First-principles data

amorphous SiO₂ surface with an OH density of 4.1 nm⁻², bis(ethylcyclopentadienyl)ruthenium adsorbed on a full inhibitor layer of 1,3-dimethylimidazol-2-ylidene (bound by IMe + H* → C5H9N2*; 0.7 per nm²), 1.45 nm² cell | rev-vdW-DF2//r2SCAN+rVV10 (remark: not checked against measurements; one patch of a glass that a learned potential made; the slab has a lower form) | E_ads of the molecule (negative = bound): -0.89 eV